We ran LAK on r²SCAN geometries on an In atom (with a share of the trapped electrons; neighbours O at 2.12, 2.22, 2.27 and 2.28 Å; nearest metal In at 2.82 Å; 4.11 Å from the defect) at interstitial H (charge -1; as a hydroxyl; nearest metals In at 2.3 Å, Ga at 2.5 Å, In at 2.5 Å, Ga at 2.8 Å and Zn at 3.0 Å) in amorphous InGaZnO$_4$ generated with a cooling rate of 3 K/ps (remark: such values missed their lab check, which had only other elements; a learned potential made the glass; metals trap two of the electrons, and in HSE06 such forms are almost never as stable as charge +1) and found that its ¹¹⁵In nuclear quadrupole coupling constant (C_Q) is -380 MHz and its EFG tensor asymmetry is 0.27.